Al2Ga2Ca2Se3S5 (P1, no. 1); r2SCAN meta-GGA; electron effective mass: 0.49 m_e
Ti3TeO5 (P31m, no. 157); HSE06+D3; volume: 17 Å³/atom
Zn4SSe2Te (I-42m, no. 121); HSE06 hybrid DFT; theoretical smallest direct gap: 2.411 eV
HfMgN2 (R-3m, no. 166); B3PW91; volume: 11 Å³/atom